First-principles data

| Formula | Space group | Functional | Magnetic moment [μB per atom] |
|---|---|---|---|
| GdAuOS | #67 | r2SCAN | 1.75 |
| CrVF6 | #148 | PBEsol+U | 0.62 |